{"formula": "LiHSe", "sg": "Ama2", "xc": "r2SCAN+D4", "computed energy gap [eV]": 3.15}
{"formula": "SrAg2P2", "sg": "I4/mmm", "case": "on the lattice of SrPd2P2", "xc": "LDA", "computed energy gap [eV]": 0.00}
{"formula": "Cl", "sg": "P2_1/c", "case": "external pressure of 1.5 GPa", "xc": "HSE12s", "computed energy gap [eV]": 3.82}
{"formula": "WVSiGe3", "sg": "Amm2", "xc": "HSE06", "computed energy gap [eV]": 0.00}